r²SCAN, against HSE06's band edges gives F at an interstitial site in Ga2O5Si (space group C2/c, #15) a defect acceptor level above the valence band edge of 2.45 eV and a trap depth of the deepest defect level, relative to the nearest band edge of 2.45 eV.
r²SCAN, against HSE06's band edges gives P on S's site in Ag3Al5S9 (space group P1) a defect acceptor level above the valence band edge of 0.51 eV and a trap depth of the deepest defect level, relative to the nearest band edge of 0.51 eV.
r²SCAN+rVV10, against HSE06's band edges gives Ag on Cd's site in LiMg2CdAlS5 (space group Cc) a defect acceptor level above the valence band edge of 1.14 eV, a trap depth of the deepest defect level, relative to the nearest band edge of 1.14 eV, a photon energy at the acceptor emission maximum of 2.22 eV and a defect capture barrier E_b (classical) of 3.01 eV.
r²SCAN, against HSE06's band edges gives N on O's site in AgInSi2O6 (space group C2/c) a defect acceptor level above the valence band edge of 1.97 eV and a depth of the deepest N level of 1.77 eV.
r²SCAN, against HSE06's band edges gives Fe on the Co site in Co5Sb5Ta4 (space group I-4, #82) a defect acceptor level above the valence band edge of 0.83 eV, a trap depth of the deepest defect level, relative to the nearest band edge of 0.69 eV, a photon energy at the acceptor emission maximum of 0.60 eV and a defect capture barrier E_b (classical) of 0.40 eV.
r²SCAN, against HSE06's band edges predicts that Sb on the Te site in ditellurium pentoxide (space group P2_1, #4) has a defect acceptor level above the valence band edge of 0.87 eV and a trap depth of the deepest defect level, relative to the nearest band edge of 0.87 eV.
r²SCAN+rVV10, against HSE06's band edges gives Al on Si's site in orthorhombic SiS2 (space group Ibam) a defect acceptor level above the valence band edge of 1.00 eV and a trap depth of the deepest defect level, relative to the nearest band edge of 1.00 eV.
a hydrogen-like model (on r²SCAN's band mass) predicts that H at an interstitial site in AsOYZn (space group R-3m, #166) (remark: a hydrogen-like estimate) has a defect acceptor level above the valence band edge of 0.02 eV and a trap depth of the deepest defect level, relative to the nearest band edge of 0.02 eV.
r²SCAN, against HSE06's band edges gives H at an interstitial site in Mg7SnTe8 (space group F-43m, #216) a defect acceptor level above the valence band edge of 0.38 eV, a trap depth of the deepest defect level, relative to the nearest band edge of 0.38 eV and a defect formation energy of interstitial hydrogen in the +1 charge state for E_F at the top of the valence band of 1.45 eV.
r²SCAN, against HSE06's band edges gives Ne at an interstitial site in GeHf2O8Si (space group I-4, #82) a defect acceptor level above the valence band edge of 5.23 eV and a trap depth of the deepest defect level, relative to the nearest band edge of 1.23 eV.
r²SCAN, against HSE06's band edges predicts that Cr on the Y site in BiO4Y (space group P2/c, #13) has a defect acceptor level above the valence band edge of 2.08 eV.
r²SCAN, against HSE06's band edges gives the Cu vacancy in sulvanite-type copper tantalum sulfide a defect acceptor level above the valence band edge of 0.13 eV and a trap depth of the deepest defect level, relative to the nearest band edge of 0.13 eV.
r²SCAN, against HSE06's band edges gives K on Sr's site in LiSrMgGaSe4 (space group I-4) a defect acceptor level above the valence band edge of 0.46 eV, a trap depth of the deepest defect level, relative to the nearest band edge of 0.46 eV, a defect luminescence band maximum of 2.30 eV and a defect capture barrier E_b (classical) of 2.04 eV.
a hydrogen-like model (on r²SCAN+rVV10's band mass) gives Zn on In's site in In7AsP6 (space group Cmc21) (remark: a hydrogen-like estimate) a defect acceptor level above the valence band edge of 0.04 eV and a trap depth of the deepest defect level, relative to the nearest band edge of 0.04 eV.
r²SCAN, against HSE06's band edges gives N on the O site in O5PbSi2 (space group P2_1/c, #14) a defect acceptor level above the valence band edge of 1.80 eV and a depth of the deepest N level of 1.80 eV.
r²SCAN, against HSE06's band edges predicts that Be on Al's site in Sr10Ca2Ga4Al10O32Te (space group I-4) has a defect acceptor level above the valence band edge of 1.16 eV and a trap depth of the deepest defect level, relative to the nearest band edge of 1.16 eV.